Simulation summary

gas-phase protolysis Rh(CH2CHCH2)3 + HN(CH3)2 → Rh(CH2CHCH2)2(N(CH3)2) + CH3CHCH2 by ωB97M-V//ωB97X-D3(BJ) => Eckart tunneling coefficient of the highest-lying transition state at 100 °C 1.1, Eckart tunneling coefficient of the highest-lying transition state at 200 °C 1, Eckart tunneling coefficient of the highest-lying transition state at 300 °C 1, Eckart tunneling coefficient of the highest-lying transition state at 400 °C 0.99